compound  space group  case  theory  result
AgIn5Te8  P-42m, No. 111  -  HSE  net magnetic moment 0.00 μB per atom
Sr5Hg2  C2/c, No. 15  (111) surface plane  r²SCAN  work function 2.52 eV
Hg(OH)F  P2_12_12_1, No. 19  -  HSE  calculated band gap 2.74 eV
SrH2Cl4  Fdd2, No. 43  -  r²SCAN  volume 25.9 Å³ per atom
TbInO3  P6_3cm, No. 185  -  HSE  density 7.58 g/cm³; energy above competing phases -7 meV/atom
Zn2MnTa2O8  C2/c, No. 15  -  r2SCAN+U  bulk modulus 146 GPa
KAsO3  P-1, No. 2  -  HSE  calculated least direct gap 5.36 eV
SbPO4  P2_1/m, No. 11  -  r2SCAN+rVV10  net magnetic moment 0.00 μB per atom